Task: estimate the RPBE result for a Si dangling bond with two C back-bonds and one N back-bond near the nitridated SiO₂/4H-SiC(11-20) interface (0.6 Å into the 4H-SiC from interface 2, total charge 0, reaction: Si• + NH3 → Si-NH2 + H) (remark: one path at one site in one model; the bonds that change differ from those named; not checked against measurements).
Answer: forward barrier height 1.73 eV, E_a,rev 0.33 eV and reaction energy, ΔE 1.40 eV

Q: What does HISS give for a regular Ga-O bond near the interface of Al2O3 on GaN(0001) (0.1 Å into the amorphous Al2O3 from interface 1, the Ga face, (0001), of GaN against Al2O3, total charge 0, reaction: Ga-O + H2 → Ga-H + H-O) (remark: one path at one site in one model; not checked against measurements)?
A: The forward barrier height is 0.92 eV, the E_a,rev is 0.43 eV and the reaction energy, ΔE is 0.48 eV.